First-principles data

| crystal | space group | system | functional | remark | result |
|---|---|---|---|---|---|
| CdB2O4 | I4/m | - | DFT-HSE06 | - | theoretical Eg (direct) 5.231 eV; hole eff. mass (directional harmonic avg.) 1.573 mₑ |
| gamma-Ba4Ta2O9 | P63/m | under uniaxial strain of +1.2% in the [1-100] direction | DFT-HSE06 | - | theoretical Eg (direct) 5.597 eV |
| Ba3SnF2 | Cmcm | at 1 GPa | GW (G₀W₀@PBEsol) | - | theoretical Eg (direct) 1.437 eV; median optical transition energy 2.669 eV |
| Cs2RbTl3I6 | C2/m | - | DFT-r2SCAN | - | theoretical Eg (direct) 3.466 eV |
| B4SbAsP2 | Pm | sheared by +4.5% between the [010] and [001] axes | AM05 | - | theoretical Eg (direct) 0.538 eV |
| Ag2HgSiS2Se2 | Fmm2 | - | DFT-HSE06 | - | theoretical Eg (direct) 1.326 eV; hole eff. mass (directional harmonic avg.) 0.675 mₑ |
| Sr2Sn3O8 | C2/m | - | DFT-r2SCAN | - | theoretical Eg (direct) 3.392 eV |
| Cu4P3S4 | P-1 | -1.6% biaxial strain parallel to (001) | B1WC | - | theoretical Eg (direct) 2.274 eV |
| LiZn2GaS4 | I-42m | (100) plane strained biaxially by -2.4%, remaining dimensions unchanged | WC | - | theoretical Eg (direct) 2.752 eV |
| MgSc2Se2S2 | C2 | - | DFT-HSE06 | - | theoretical Eg (direct) 3.256 eV; hole eff. mass (directional harmonic avg.) 2.114 mₑ |
| ordered Si0.5Sn0.5 | Pnnm | - | DFT-PBEsol | - | theoretical Eg (direct) 0.597 eV |
| MgLa2SiO6 | R-3 | - | sX-LDA | - | theoretical Eg (direct) 5.436 eV |
| ordered AlAs0.25Sb0.75 | Cm | constrained to the Al4PSb3 lattice | TASK | - | theoretical Eg (direct) 1.686 eV |
| Ga2F3 | C2/m | - | evGW@r2SCAN | - | theoretical Eg (direct) 5.027 eV; median optical transition energy 8.170 eV |
| hexagonal tungsten disilicide | - | under uniaxial strain of +2% in the [0001] direction | WC | doubtful: the gap is so narrow that the bands may be crossed or inverted | theoretical Eg (direct) 0.650 eV |
| Mg3Pb4S3Se4 | R3m | sheared by +3.38% between the [11-20] and [0001] axes | OFR2 | - | theoretical Eg (direct) 1.075 eV |